Simulation summary

formula  space group  method  energy relative to the composition-weighted average of InGaAl2P2Sb2 and InGaAl2As2Sb2 in their P2 forms [meV atom⁻¹]
Al2GaInAsPSb2  P1  r2SCANh  0.928